[optB88-vdW] LiYCu2P2 [P-3m1] (remark: doubtful: it includes the strain energy of another functional's geometry): formation energy = -0.83 eV/atom
[GGA-PBEsol] SnGeSi4N8 [Pm]: mean electron effective mass = 0.42 m_e
[DFT-LDA] Li2In4Bi2SeS3 [C2] (remark: doubtful): density of states within about 0.4 eV of the Fermi level = 0.136 states/eV per atom
[WC] Ga4AlP3As2 [R3m], Ga-site In (In_Ga) (site 1 of 4), 1 in 16 (remark: doubtful: it includes the strain energy of another functional's geometry): substitution energy = 0.51 eV